## TaIr3 contact to zinc oxide (000-1)
DFT-r2SCAN results
interface energy E_int: 0.97 J/m²

## V2AlC on AlP(110)
r2SCAN with HSE06 band edges results
remark: this method failed its lab check
Ec − EF at the interface: 0.44 eV
EF − Ev at the interface: 1.82 eV

## rhodium(001)–lithium aluminate (100) (γ-LiAlO2 structure) interface
r2SCAN+rVV10 results
remark: this method failed a lab check: a work of adhesion's change between two substrates
contact angle (CA): 138 degrees

## solid solution of palladium in titanium
DFT-r2SCAN results
rate of change of γSF with solute content: -12.645 mJ/m² per at.%
SF energy of the undoped metal: 349.498 mJ/m²
solute relaxation volume: -4.194 Å^3

## rhodium contact to boron arsenide (001)
DFT-r2SCAN results
interface energy E_int: -0.30 J/m²

## Cmcm Sr2Ta2O7(010) on R-3m Sr2NBr(10-14)
r2SCAN+rVV10 with HSE06 band edges results
valence band discontinuity ΔEv (positive if higher in the film): -3.57 eV
conduction band discontinuity ΔEc (positive if higher in the film): -2.09 eV

## I41/amd Mo2N(001) on Fm-3m LiI(100)
r2SCAN+rVV10 with HSE06 band edges results
remark: this method failed a lab check: a barrier's change between two metals on one substrate
Ec − EF at the interface: 1.97 eV
EF − Ev at the interface: 3.00 eV

## CuAu(101)–dimolybdenum boride (101) (CuAl2 structure) interface
r2SCAN+rVV10 results
separation work: 3.44 J/m²
Wad (capped at 2γ_metal): 2.81 J/m²
contact angle (CA): 0 degrees
metal–substrate distance: 1.85 Å

## TaPd3 contact to silicon(100)
DFT-r2SCAN results
interface energy E_int: -0.14 J/m²

## Al0.5Ga0.5As0.875Sb0.125/Ge0.9375Sn0.0625 on Ge(110)
HSE06 + spin-orbit coupling results
remark: this method failed a lab check: barrier for electrons
conduction band discontinuity ΔEc (positive if higher in the second layer): -0.304 eV

## cubic zirconium dodecaboride (110) grown on brownmillerite-type dicalcium aluminate (010)
r2SCAN+rVV10 results
smallest cross-interface atomic separation: 1.43 Å
interfacial dipole: 1.80 eV

## PtSb contact to 6H-SiC(0001)
r2SCAN with HSE06 band edges results
remark: this method failed its lab check
Ec − EF at the interface: 1.44 eV
EF − Ev at the interface: 1.47 eV

## monoclinic Ta2Te3(20-1)/trigonal strontium metaantimonate (10-12) interface
r2SCAN+rVV10 with HSE06 band edges results
remark: this method failed a lab check: a barrier's change between two metals on one substrate
Ec − EF at the interface: 1.53 eV
EF − Ev at the interface: 3.32 eV

## ZnTe/GaP0.25Sb0.75 on InAs(110)
HSE06 + spin-orbit coupling results
remark: this method failed a lab check: barrier for electrons
conduction band discontinuity ΔEc (positive if higher in the second layer): -0.943 eV

## antimony contact to beryllium telluride (110)
DFT-r2SCAN results
interface energy E_int: 0.72 J/m²

## rutile ruthenium dioxide (110) grown on pyrite-type ruthenium ditelluride (100)
r2SCAN+rVV10 results
smallest cross-interface atomic separation: 2.09 Å
interfacial dipole: 0.85 eV